Computed values

Formula, Space group, Functional, Result
hexagonal perovskite barium vanadium sulfide, -, r²SCAN, "electrons per atom (filled shells, Ba 5p) 6.0; band centre from the Fermi level (filled shells, Ba 5p) -12.93 eV; electrons per atom (filled shells, V 3d) 3.7; band centre from the Fermi level (filled shells, V 3d) -2.57 eV; electrons per atom (filled shells, S 3p) 4.9; band centre from the Fermi level (filled shells, S 3p) -2.74 eV"
cubic CuNi5Te8, "F-43m, no. 216", r²SCAN, "electrons per atom (filled shells, Te 5p) 4.3; band centre from the Fermi level (filled shells, Te 5p) -3.76 eV"
orthorhombic In2NiPt2ZnZr3, "Amm2, no. 38", r²SCAN, "electrons per atom (filled shells, Zn 3d) 9.9; band centre from the Fermi level (filled shells, Zn 3d) -7.20 eV; electrons per atom (filled shells, In 5s) 1.2; band centre from the Fermi level (filled shells, In 5s) -6.25 eV; electrons per atom (filled shells, In 5p) 2.5; band centre from the Fermi level (filled shells, In 5p) -3.01 eV"
orthorhombic Au2BaEu, "Pmn21, no. 31", r²SCAN, "electrons per atom (filled shells, Ba 5p) 6.0; band centre from the Fermi level (filled shells, Ba 5p) -14.21 eV; electrons per atom (filled shells, Eu 5d) 1.7; band centre from the Fermi level (filled shells, Eu 5d) -2.70 eV; electrons per atom (filled shells, Eu 4f) 6.9; band centre from the Fermi level (filled shells, Eu 4f) -0.41 eV"
triclinic C16H17ClO4, "P-1, no. 2", r2SCAN+rVV10, "electrons per atom (filled shells, C 2p) 2.7; band centre from the valence band top (filled shells, C 2p) -5.29 eV; electrons per atom (filled shells, H 1s) 0.7; band centre from the valence band top (filled shells, H 1s) -5.76 eV; electrons per atom (filled shells, O 2p) 4.2; band centre from the valence band top (filled shells, O 2p) -4.63 eV"
tetragonal Co2F6Fe, "P42/mnm, no. 136", r2SCAN+U, "electrons per atom (filled shells, Co 3d) 7.1; band centre from the valence band top (filled shells, Co 3d) -3.43 eV; electrons per atom (filled shells, Fe 3d) 6.1; band centre from the valence band top (filled shells, Fe 3d) -3.22 eV; electrons per atom (filled shells, F 2p) 5.7; band centre from the valence band top (filled shells, F 2p) -5.48 eV"
triclinic C21H14BrFO2S, "P-1, no. 2", r2SCAN+rVV10, "electrons per atom (filled shells, S 3p) 2.7; band centre from the valence band top (filled shells, S 3p) -5.38 eV; electrons per atom (filled shells, Br 4p) 5.0; band centre from the valence band top (filled shells, Br 4p) -2.87 eV; electrons per atom (filled shells, F 2p) 5.3; band centre from the valence band top (filled shells, F 2p) -6.40 eV"
Sr(VO)2(PO4)2, Fdd2, r2SCAN+U, "electrons per atom (filled shells, V 3d) 3.0; band centre from the valence band top (filled shells, V 3d) -3.14 eV; electrons per atom (filled shells, P 3p) 1.0; band centre from the valence band top (filled shells, P 3p) -6.20 eV; electrons per atom (filled shells, O 2p) 5.0; band centre from the valence band top (filled shells, O 2p) -3.78 eV"